Task: estimate the r2SCAN+rVV10 result for As₄Nb₃ (Cm, no. 8).
Answer: formation enthalpy -0.72 eV/atom

Task: estimate the r2SCAN+U result for LaLuO₆V₂ (P2₁, no. 4).
Answer: net spin moment 0.00 Bohr magnetons per atom